{"formula": "niobium diarsenide", "sg": "C2/m, No. 12", "xc": "r²SCAN", "elastic shear modulus [GPa]": 97, "tensile modulus [GPa]": 235}
{"formula": "ordered Cs1.5Na0.5S", "sg": "P2_1/m, No. 11", "case": "temperature: 300", "xc": "Boltzmann equation in r2SCAN+rVV10", "BTE-calculated mean phonon thermal conductivity κ_ph at room temperature using the r²SCAN functional [W/(m K)]": 0.74, "r2SCAN BTE phonon thermal conductivity κ_ph in the direction of poorest heat conduction at room temperature [W/(m K)]": 0.56, "anisotropy factor κ_lat(max)/κ_lat(min) at room temperature from the BTE with the r2SCAN meta-GGA": 1.59, "average relative linewidth ⟨Γ/ω⟩ at room temperature from the r2SCAN phonon Boltzmann equation [%]": 4.74, "proportion of κ_L due to wave-like phonon tunnelling at room temperature (Boltzmann equation, r2SCAN) [%]": 19.31}